First-principles data

With LDA, we obtain for MgO₈V₄ (space group F4̄3m, cubic) a net spin moment of 0.41 μB per atom.

Calculations on Na2LiFeF6 (space group P21/c) with PBE+U yield a net spin moment of 0.50 μB per atom.